DFT results

- silanol-terminated SiO2 (α-cristobalite, (101) face) with 4.9 single ≡Si–OH sites per nm², surface O atom (bonded to Si, and to Hf of the adsorbate; 0.3 Å below the adsorbate-free surface's top heavy atom) beside the adsorbed product of the step O-HfCl3* + glycol → O-HfCl2(OCH2CH2OH)* + HCl (earlier: HfCl4 binds at O-H and loses Cl as HCl), θ = 0.61 nm⁻²: PBEsol ΔSCF on r2SCAN+rVV10 geometries (remark: its lab check passed, but had no case like this; the product may have lower forms) core-level O 1s binding energy (from the vacuum level of the adsorbate-free surface, calibrated to one measured line) 537.07 eV, core-level O 1s binding-energy shift (relative to the substrate's own line) -0.87 eV
- hydroxylated monoclinic HfO2(001) surface (7.6 bridging OH/nm²), surface O atom (bonded to H and 2 Hf, and to Hf of the adsorbate; level with the adsorbate-free surface's top heavy atom) beside the adsorbed product of the step O-H* + Hf(NEtMe)4 → O-Hf(NEtMe)3* + HNEtMe, θ = 0.95 nm⁻²: PBEsol ΔSCF on r2SCAN+rVV10 geometries (remark: its lab check passed, but had no case like this; the product may have lower forms) core-level O 1s binding energy (from the vacuum level of the adsorbate-free surface, calibrated to one measured line) 537.22 eV, core-level O 1s binding-energy shift (relative to the substrate's own line) 1.82 eV
- hydroxylated α-Al2O3(0001) slab carrying 15.3 bridging OH groups per square nanometer of surface, surface O atom (bonded to Al, and to Mo of the adsorbate; 0.6 Å above the adsorbate-free surface's top heavy atom) beside the adsorbed product of the step O-H* + MoF6 → O-MoF5* + HF, θ = 0.73 nm⁻²: PBEsol ΔSCF on r2SCAN+rVV10 geometries (remark: its lab check passed, but had no case like this; the product may have lower forms; less sure, as electrons probably drifted into a level that the hole pulls down) core-level O 1s binding energy (from the vacuum level of the adsorbate-free surface, calibrated to one measured line) 535.97 eV, core-level O 1s binding-energy shift (relative to the substrate's own line) 1.63 eV